Calculated properties

crystal	space group	system	theory	mean distance to the closest neighbouring atom [angstrom]	film thickness (nucleus to nucleus) [angstrom]	smallest interatomic separation [angstrom]
Hf3C2N	Immm	(001) surface, 14.6 Å film	PBEsol	2.233	12.89	2.151
LaAlGe	I41md	(110) surface, 4.6 Å film	PBE	2.703	3.164	2.493
(010) TiW surface	Cmmm, orthorhombic	9.0 Å film	PBEsol	2.658	6.767	2.603
(0001) Mn₃Sn surface	P6₃/mmc, hexagonal	6.5 Å film	PBE	2.700	5.061	2.681
(010) Ta₂NbN₃ surface	Imm2, orthorhombic	13.5 Å film	PBEsol	2.044	12.46	1.970
(010) HfTiS₄ surface	Cmmm, orthorhombic	8.4 Å film	r2SCAN	2.359	7.911	2.269
(110) HfTiO₄ surface	I4₁/amd, tetragonal	4.8 Å film	PBEsol	1.875	4.386	1.825
(111) Ag surface	Fm3̄m, cubic	7.0 Å film	PBEsol	2.852	4.646	2.852